DFT results

BaIrO3 (P63mc), (10-10) surface, 4.9 Å film | r2SCAN | density of states within about 0.2 eV of the Fermi level: 0.344 states/eV per atom
ZrPd2In(110) surface (No. 225), 4.6 Å film | PBEsol | density of states within about 0.2 eV of the Fermi level: 0.814 states/eV per atom
Mg2La3In4(010) surface (No. 12), 9.9 Å film | SG4 | density of states within about 0.2 eV of the Fermi level: 0.829 states/eV per atom
Na2TiNi2S4 (No. 12) | r2SCAN | density of states within about 0.2 eV of the Fermi level: 0.596 states/eV per atom | shear modulus (Hill average): 29.36 GPa | Young's modulus (Hill average): 76.04 GPa | Poisson's ratio (Hill average): 0.295 | longitudinal speed of sound in a polycrystal: 5.195 km/s | transverse speed of sound in a polycrystal: 2.802 km/s
MnFeGe (Pmmn) | mBEEF | density of states within about 0.2 eV of the Fermi level: 0.490 states/eV per atom | spin polarisation near the Fermi level: -39.97 % | largest spin moment on one atom: 3.386 μB
TbPtP (P-6m2) | PBEsol | density of states within about 0.2 eV of the Fermi level: 2.490 states/eV per atom | mean Fermi velocity: 0.839 10⁵ m/s | spin polarisation near the Fermi level: -84.51 % | largest spin moment on one atom: 5.902 μB
Ba4Zn2In(11-20) surface (No. 166), 8.6 Å film | PBEsol | density of states within about 0.2 eV of the Fermi level: 0.918 states/eV per atom
Cr2AlB2 MAB phase(100) surface, 4.4 Å film | r2SCAN+rVV10 | density of states within about 0.2 eV of the Fermi level: 0.532 states/eV per atom | spin polarisation near the Fermi level: 44.02 % | largest spin moment on one atom: 2.450 μB
Ta2AgF12 (P-1), sheet, 2 layers | r2SCAN+D3(BJ) | density of states within about 0.2 eV of the Fermi level: 0.375 states/eV per atom
Hf5MoRu4(101) surface (No. 123), 9.5 Å film | PBEsol | density of states within about 0.2 eV of the Fermi level: 0.625 states/eV per atom
Pt2GeSn (Pmmn), (100) surface, 7.9 Å film | MS-B86bl (remark: doubtful) | density of states within about 0.2 eV of the Fermi level: 0.473 states/eV per atom
Ti2VC3(100) surface (No. 139), 9.0 Å film | HSE06 | density of states within about 0.2 eV of the Fermi level: 0.290 states/eV per atom